When the aqueous species Sn(NH2OH)(H2O)4²⁺ (roughly square pyramidal, singlet, ligand bound by 1 O on N, protonated at amine N; ligand, in any protonation state: hydroxylamine) is calculated with ωB97M-V/SMD//B3LYP-D4 with no outer waters, the Wiberg bond order from Sn to the ligand's O on N is 0.50, the lowest Sn–O(H2O) WBI is 0.15 and the maximum Sn–OH₂ Wiberg bond index is 0.28.